r2SCAN meta-GGA predicts that titanium platinum palladium silicide (Ti2PtPdSi2) [Pmn21, no. 31] (uniaxially strained by +2.4% along [001]) has a first-shell Ti bond distance (max.) of 3.371 Å and a ⟨ε⊥⟩ of -0.697 %. r2SCAN meta-GGA gives hafnium titanium nitride (HfTi3N2) [Pmn21, no. 31] (-1.2% biaxial strain parallel to (001)) a first-shell Ti bond distance (max.) of 2.108 Å and a perpendicular strain ε⊥ along the (001) normal of 1.214 %. GGA-PBE gives zirconium titanium silicide (ZrTi3Si4) [Pm, no. 6] (uniaxially strained by -1% along [010]) a first-shell Ti bond distance (max.) of 2.877 Å and a ⟨ε⊥⟩ of 0.301 %. GGA-PBEsol predicts that TiTa intermetallic [Cmmm, no. 65] (uniaxially strained by -0.8% along [100]) has a first-shell Ti bond distance (max.) of 2.807 Å and a ⟨ε⊥⟩ of 0.331 %. GGA-PBE gives Ti8Si5Ge3 [Pm] (+3% uniaxial strain along [010]) a first-shell Ti bond distance (max.) of 3.085 Å and a ⟨ε⊥⟩ of -1.523 %. rev-vdW-DF2 gives titanium molybdenum telluride (TiMoTe4) [C2/m, no. 12] (uniaxially strained by +2% along [010]) a first-shell Ti bond distance (max.) of 2.782 Å and a ⟨ε⊥⟩ of -0.495 %. GGA-PBEsol predicts that hafnium titanium oxide (HfTiO4) [C2/m, no. 12] (-0.8% biaxial strain parallel to (001)) has a first-shell Ti bond distance (max.) of 1.982 Å and a perpendicular strain ε⊥ along the (001) normal of 0.800 %. r2SCAN meta-GGA gives hafnium titanium vanadium silicide (HfTi2VSi4) [Pmm2, no. 25] (P = 4 GPa) a first-shell Ti bond distance (max.) of 3.224 Å and a volume change of -2.877 %. GGA-PBEsol gives magnesium hafnium titanium oxide (MgHfTiO5) [Amm2, no. 38] (-3% biaxial strain parallel to (100)) a first-shell Ti bond distance (max.) of 2.122 Å and a perpendicular strain ε⊥ along the (100) normal of 2.415 %. GGA-PBE predicts that FeB-type TiSi [Pnma, no. 62] (uniaxially strained by +3% along [010]) has a first-shell Ti bond distance (max.) of 2.742 Å and a ⟨ε⊥⟩ of -0.819 %. GGA-PBEsol predicts that calcium titanium platinum oxide (Ca2TiPtO6) [C2/m, no. 12] (+1% biaxial strain parallel to (010)) has a first-shell Ti bond distance (max.) of 2.013 Å and a perpendicular strain ε⊥ along the (010) normal of -0.403 %.